With HLE17, we obtain for Ge₂Si in P3m1, #156 (-2.25% biaxial strain parallel to (0001), zero out-of-plane strain) a calculated E_g^dir of 1.130 eV.
Calculations on Mg4ZnSe5 in I-4m2 with r2SCAN0 yield a calculated E_g^dir of 4.261 eV.
With HSE06, we obtain for FrTl2TaO4 in I-42m a calculated E_g^dir of 2.865 eV.
Calculations on PbBiO₂F in P2₁/m, #11 (under uniaxial strain of -1.5% in the [001] direction) with DD-r2SCANH yield a calculated E_g^dir of 4.215 eV.